Simulation summary

Q: What does DFT (r2SCAN) give for tetragonal neodymium osmium silicide (NdOsSi3) in I4mm, tetragonal?
A: The average imaginary part of the interband relative permittivity (800–2500 nm) is 23.